DFT results

Crystal & System & Functional & Remark & Molecular adsorption energy (negative if bound) [eV] \\
\hline
amorphous HfO2 with 6.7 OH per nm² & trimethylgallium adsorbed on a full inhibitor layer of aniline (bound by aniline + OH* → C6H6N* + H2O; 4.2 per nm²), less one molecule per cell,, 1.19 nm² cell & HSE06-D3(BJ)//r²SCAN+rVV10 & not checked against measurements; one patch of a glass that a learned potential made & -0.76 \\
methylated amorphous SiO2 (a model of SiOCH), with 2.8 Si-CH3 and 1.4 OH per nm² & bis(1-dimethylamino-2-propoxo)nickel adsorbed, 1.45 nm² cell & rev-vdW-DF2//r²SCAN+rVV10 & not checked against measurements; one patch of a glass that a learned potential made; the slab may have a lower form & -1.20 \\
bare TiN(100) & bis(ethylcyclopentadienyl)ruthenium adsorbed on a full inhibitor layer of ethanethiol (bound by EtSH → C2H5S* + ½ H2; 5.0 per nm²), 1.78 nm² cell & rev-vdW-DF2//r²SCAN+rVV10 & not checked against measurements & -0.54 \\
bare Cu(111) & H2 adsorbed on a full inhibitor layer of CF3COOH (bound by CF3COOH → C2O2F3* + ½ H2; 6.1 per nm²), 1.48 nm² cell & r²SCAN+rVV10 & this method missed its lab check on layers' densities and losses & -0.04 \\